Simulation summary

aluminium arsenide (AlAs), W-on-Al substitution; DD-RSH-CAM; nearest-neighbour distance d$_{NN}$ of W (neighbour: As), charge +1: 2.47 Å; tungsten displacement from the lattice site in the +1 charge state: 0.06 Å; nearest-neighbour distance d$_{NN}$ of W (neighbour: As), charge 0: 2.49 Å; tungsten displacement from the lattice site in the 0 charge state: 0.06 Å; nearest-neighbour distance d$_{NN}$ of W (neighbour: As), charge -1: 2.51 Å; tungsten displacement from the lattice site in the -1 charge state: 0.00 Å